Task: estimate the rev-vdW-DF2 result for substitutional titanium on the antimony site (Ti_Sb) (5-fold site) in MnSb2Se4 (No. 12) (doped with 25% titanium) (remark: doubtful: the moment doesn't fit the electron count, so bands are partly filled on this k-mesh).
Answer: total spin magnetic moment of the cell 8.807 μB and maximum spin magnetic moment on a single atom 4.111 μB

Q: What does r2SCAN meta-GGA give for the (010) surface of Nb2Se3 (P21/m) (6.9 Å film)?
A: The near-Fermi-level density of states (DOS, window half-width ≈ 0.2 eV) is 0.390 states/eV per atom.

Task: estimate the PBE0@PBE result for a freestanding sheet of GaSe (gallium selenide).
Answer: E_vac − E_VBM 6.7 eV

Q: What does rSCAN give for zinc blende SiGe (No. 216)?
A: The cell volume per atom is 21 Å^3/atom.